Calculated properties

| compound | space group | system | theory | remark | substitutional energy [eV] |
|---|---|---|---|---|---|
| MgCdZn6O8 | Pm | S substituting for O (site 5 of 8), 1 in 16 | r2SCAN | - | 1.81 |
| TaS2H | R3m | Se substituting for S (site 1 of 2), 1 in 14 | PET-OMat-S (machine-learned potential) | doubtful: it includes the strain energy of another functional's geometry | 0.27 |
| La3BiO7 | Cmcm | Lu substituting for La (7-fold site), 1 in 12 | HSE06 | - | -0.09 |
| InSb2Se3 | P-3m1 | Pb_Sb (3-fold site), substituted fraction x = 1/12 | optPBE-vdW | - | 0.41 |
| TiNb4C4 | I4/m | Si_C, substituted fraction x = 1/16 | PBEsol | - | 3.08 |
| Mg4La2PtCu | Amm2 | Mn_Cu, substituted fraction x = 1/4 | MACE-MPA-0 (machine-learned potential) | - | 1.07 |
| cesium hexachloroniobate(V) | R-3m | Ta_Nb, substituted fraction x = 1/4 | mBEEF | - | -0.35 |
| wolframite indium tantalate | P2/c | Ca_In, substituted fraction x = 1/4 | r2SCAN+D3(BJ)-ATM | - | -0.90 |
| Cd2Hg2S3Te | Pm | Cu substituting for Hg (next to 3 S and 1 Te), 1 in 8 | PBEsol | - | 0.36 |
| Nb2MoCo | Fm-3m | Ti_Nb, substituted fraction x = 1/16 | PBEsol | - | -0.59 |
| ordered Ba0.5Ca0.5AgZn | C2/m | Mg_Ca, substituted fraction x = 1/4 | PBEsol | - | 0.35 |
| α-Sn | Fd-3m | Br substituting for Sn, 1 in 32 | r2SCAN+SOC | doubtful: it includes the strain energy of another functional's geometry | 0.88 |
| ZrTi5C6 | C2/m | P_C (site 1 of 2), substituted fraction x = 1/18 | PET-MAD-S 1.6 (machine-learned potential) | - | 0.29 |
| Au12Ag3Al | P4/mmm | Hg_Au (site 2 of 5), substituted fraction x = 1/24 | TM | doubtful: it includes the strain energy of another functional's geometry | 0.59 |
| TaO2F | Imma | Hf substituting for Ta, 1 in 8 | HSE06 | doubtful | 1.60 |
| Ba3NiN2O | P4/mmm | P_O, substituted fraction x = 1/4 | r2SCAN+rVV10 | - | 4.57 |
| palladium diselenide | Pa-3 | Li_Pd, substituted fraction x = 1/8 | LDA | doubtful: it includes the strain energy of another functional's geometry | -1.13 |
| magnesium orthosilicate | Cmc2_1 | Y_Mg (4-fold site), substituted fraction x = 1/12 | optB88-vdW | doubtful: it includes the strain energy of another functional's geometry | 1.24 |
| W2Ir9Pd | P4/mmm | Cu_Pd, substituted fraction x = 1/4 | BEEF-vdW | - | -0.09 |
| zinc-blende CdTe | F-43m | W substituting for Cd, 1 in 16 | r2SCAN | doubtful | 4.80 |
| monocalcium aluminate | P2_1/m | Na_Al (site 1 of 2), substituted fraction x = 1/8 | LDA | doubtful: it includes the strain energy of another functional's geometry | 8.67 |
| Ga5As3Sb2 | Cm | Ge substituting for Sb, 1 in 6 | vdW-DF2 | doubtful: it includes the strain energy of another functional's geometry | 0.34 |
| PtPd2Al | Fmmm | Pb_Al, substituted fraction x = 1/8 | r2SCAN | - | 2.10 |
| SrAu2Ag2 | I4/mmm | Pb_Ag, substituted fraction x = 1/10 | r2SCAN+SOC | doubtful: it includes the strain energy of another functional's geometry | 0.07 |